DFT results

Calculations on BaRhPdBi2 (P21/m) with r2SCAN+rVV10 yield a g(EF) of 0.61 per eV per atom.